Simulation summary

ScAgZnAl intermetallic in F-43m, #216, constrained to the ScCuZnAl lattice by PET-OMAD-S (machine-learned potential) (remark: without LO-TO splitting) → highest optical phonon frequency at Γ 292 cm⁻¹
CsK2F3 (cesium potassium fluoride) in P-3m1, #164 by PET-MAD-S 1.6+D3(BJ) (machine-learned potential) (remark: without LO-TO splitting) → highest optical phonon frequency at Γ 281 cm⁻¹
YSc2InN4 in P4/mmm, +1% biaxial strain in the (001) plane by PBEsol (remark: without LO-TO splitting) → highest optical phonon frequency at Γ 531 cm⁻¹
ScBr2I in P63/mmc by PBEsol (remark: without LO-TO splitting) → highest optical phonon frequency at Γ 323 cm⁻¹
Na3AuI2 in I4/mmm by PBEsol (remark: without LO-TO splitting) → highest optical phonon frequency at Γ 158 cm⁻¹
Hf2AlC (hafnium aluminum carbide) in R-3m, #166 by PET-OMAD-S (machine-learned potential) (remark: without LO-TO splitting) → highest optical phonon frequency at Γ 603 cm⁻¹
Mg2TiTaN4 in P2/m by SevenNet-0 (machine-learned potential) (remark: without LO-TO splitting) → highest optical phonon frequency at Γ 527 cm⁻¹
BaZrF6 (barium hexafluorozirconate) in Fm-3m, #225 by r2SCAN (remark: without LO-TO splitting) → highest optical phonon frequency at Γ 609 cm⁻¹
ZrPd3Au2 intermetallic in Cmmm, #65 by MACE-MPA-0 (machine-learned potential) (remark: without LO-TO splitting) → highest optical phonon frequency at Γ 180 cm⁻¹
Hf2C (hafnium carbide) in P-31m, #162, constrained to the Nb2C lattice by r2SCAN (remark: without LO-TO splitting) → highest optical phonon frequency at Γ 674 cm⁻¹
Al2TeSe4 in I4/m by r2SCAN (remark: without LO-TO splitting) → highest optical phonon frequency at Γ 419 cm⁻¹
CGe3Si in Imm2, #44 by PBEsol (remark: without LO-TO splitting) → highest optical phonon frequency at Γ 556 cm⁻¹
RbCdInF6 (rubidium cadmium indium fluoride) in P312, #149 by r2SCAN+D3(BJ)-ATM (remark: without LO-TO splitting) → highest optical phonon frequency at Γ 475 cm⁻¹
LaAgCdAs2 (lanthanum silver cadmium arsenide) in P3m1, #156 by PBEsol (remark: without LO-TO splitting) → highest optical phonon frequency at Γ 182 cm⁻¹
Ca4Bi6O13 (calcium bismuth oxide) in Amm2, #38, at a pressure of 20 GPa by r2SCAN (remark: without LO-TO splitting) → highest optical phonon frequency at Γ 776 cm⁻¹
L12-ordered CoPt3, [110], [001] shear strain component = +3.6% by PET-OMat-S (machine-learned potential) (remark: without LO-TO splitting) → highest optical phonon frequency at Γ 195 cm⁻¹
TaGe (tantalum germanide) in I4_1md, #109 by SevenNet-l3i5 (machine-learned potential) (remark: doubtful: it relaxed to a cell whose proportions differ from the given one's by over 8%; without LO-TO splitting) → highest optical phonon frequency at Γ 260 cm⁻¹
CoRh2Pt in I-4m2 by r2SCAN (remark: without LO-TO splitting) → highest optical phonon frequency at Γ 241 cm⁻¹
CdSiP2 in I-42d, +1.5% uniaxial strain along [100], other dimensions held by HSE06 (remark: without LO-TO splitting) → highest optical phonon frequency at Γ 482 cm⁻¹
AgSn2Te3 (silver tin telluride) in Immm, #71, uniaxial strain ∥ [010]: +1% by PBEsol (remark: without LO-TO splitting) → highest optical phonon frequency at Γ 122 cm⁻¹
Sc2InGa2N5 (scandium indium gallium nitride) in I4mm, #107 by PET-OMAD-S (machine-learned potential) (remark: without LO-TO splitting) → highest optical phonon frequency at Γ 694 cm⁻¹
L12 NbRh3, (111) in-plane biaxial strain of -2% by r2SCAN (remark: without LO-TO splitting) → highest optical phonon frequency at Γ 254 cm⁻¹
MgSnCl6 in R-3 by HSE06 (remark: without LO-TO splitting) → highest optical phonon frequency at Γ 317 cm⁻¹
ZrGa2Ge in I4/mmm by PET-OMAD-S (machine-learned potential) (remark: without LO-TO splitting) → highest optical phonon frequency at Γ 246 cm⁻¹